Simulation summary

Ba2GaSi3 in Pmm2
functional: DFT-HSE06
computed VBM–CBM gap: 0.00 eV

Li2PbGeSe4 in I-42m
functional: GW (G₀W₀@r²SCAN)
remark: doubtful: the result may have an error that comes from the set-up or the analysis
computed VBM–CBM gap: 2.21 eV

Mo3B4 in Immm
functional: WC
ΔEf: -0.47 eV/atom

TiSi3C4 in Amm2, +2% biaxial strain in the (001) plane
functional: PET-OMat-S (machine-learned potential)
atomic volume: 11.5 Å3/atom

A15 Cr3Ir
functional: DFT-HSE06
DOS within ~0.2 eV of EF: 0.729 states/eV per atom

Si2Te3S in C2
functional: DFT-r2SCAN
average lattice thermal conductivity at 300 K: 3.527 W/mK
mean phonon thermal conductivity κph at 300 K, excluding phonon-isotope scattering: 3.633 W/mK

Ba4SrAu2S7O in Cm
functional: DFT-PBEsol
lowest zone-centre optic mode frequency (negative when imaginary): 35.61 1/cm

ScInAl2N4 in P-4m2, at 5 GPa
functional: DD-r²SCANH
computed VBM–CBM gap: 3.67 eV

B4N2PAs in R3m, -0.5% uniaxial strain along [0001]
functional: DFT-HSE06
computed VBM–CBM gap: 0.69 eV

YAgS2 in P3m1
functional: DFT-PBEsol
atomic volume: 22.3 Å3/atom

Cd2HgSeTe2 in P3m1
functional: Stillinger-Weber (force field)
Hill-averaged shear modulus GH: 20.32 GPa
modulus of elasticity (Hill average): 53.09 GPa
second-order elastic constant C11: 75.07 GPa
second-order elastic constant C12: 31.99 GPa
second-order elastic constant C13: 29.85 GPa
second-order elastic constant C33: 78.23 GPa

Ta2SiC in R-3m
functional: DFT-r2SCAN
DOS within ~0.2 eV of EF: 0.632 states/eV per atom
average electron speed at the Fermi level: 5.332 10⁵ m/s
ħω_p (directional average): 6.522 eV
in-plane Drude plasma frequency: 6.764 eV
ħω_p,c: 6.011 eV
⟨ρλ⟩ (orientational average): 7.321 10⁻¹⁶ Ω m²